Calculated properties

Compound  Space group  System  measured  Theory  Result
ScGaAl2O6  R3  neutral Ga-on-Sc antisite, 40-atom cell, from the pure elements  -  PET-OMat-S (machine-learned potential)  defect formation energy 4.1 eV
orthorhombic MoB4  Immm  neutral molybdenum vacancy (VMo), B-rich environment, 25 atoms per supercell  -  DFT (PBE)  defect formation energy 4.0 eV
wurtzite AlSb  -  -  AlSb (sphalerite, F-43m): formation enthalpy -12.44 kcal/mol (298 K, extrapolated from 800 K with constant ΔCp, solid-electrolyte emf)  rSCAN  formation enthalpy -0.3 eV per atom
sulvanite-type TaCu3S4  -  -  -  r2SCAN meta-GGA  cell volume per atom 21 Å³/atom